Computed values

the study of adsorption in BEEF-vdW (on RPBE's structures) gives the (102) surface of ZrCuSiAs (P4/nmm) (slab: large) a BEEF-vdW ensemble uncertainty in the O adsorption energy of 0.20 eV.

r²SCAN gives a (01-11)-oriented surface of ordered Zr0.5Ti1.5InN (P3m1, #156) a surface energy per unit area of 1.7 J/m².